Mg$_3$Nb$_2$Se$_8$ in C2/m
functional: r²SCAN
formation energy: -1.00 eV per atom